We ran transition-state theory on ωB97M-V//r2SCAN+rVV10 on tetrakis(dimethylamido)titanium adsorbed on amorphous TiO2 with 4.1 OH per nm² (1.46 nm² cell, gas at 10 Pa) (remark: not checked against measurements; one patch of a glass that a learned potential made) and found that its log10(θ) at adsorption-desorption equilibrium for the intact molecule, 250 °C, reactions ignored is -3.1. We ran transition-state theory on optB88-vdW//r2SCAN+rVV10 on PH3 adsorbed on methylated amorphous SiO2 (a model of SiOCH), with 2.8 Si-CH3 and 1.4 OH per nm² (1.45 nm² cell, gas at 10 Pa) (remark: not checked against measurements; one patch of a glass that a learned potential made; the slab may have a lower form) and found that its log10(θ) at adsorption-desorption equilibrium for the intact molecule, 250 °C, reactions ignored is -6.1.